Simulation summary

YZrNi4 (F-43m) (at 15 GPa) was studied in DFT-PBEsol, where its density of states within about 0.2 eV of the Fermi level equals 0.695 states/eV per atom.

ordered W0.5Mo0.5O3 (Amm2) (+1.5% uniaxial strain parallel to [010]) was studied in DFT (LDA), where its theoretical band gap equals 0.96 eV.

Within PET-OMat-S (machine-learned potential), HfZrNbN3 (P3m1) is found to have a shear modulus (Hill average) of 121.4 GPa, a Young's modulus (Hill average) of 314.3 GPa, an elastic constant C11 of 401.8 GPa, an elastic constant C12 of 156.9 GPa, an elastic constant C13 of 203.0 GPa and an elastic constant C33 of 364.3 GPa.

Within PET-MAD-S 1.6+D3(BJ) (machine-learned potential), ordered AgIn0.5Ga0.5Te2 (I-4) is found to have an elastic constant C44 of 18.86 GPa, a Poisson's ratio (Hill average) of 0.365, a longitudinal speed of sound in a polycrystal of 3.251 km/s, a transverse speed of sound in a polycrystal of 1.500 km/s and an elastic Debye temperature of 158.9 K.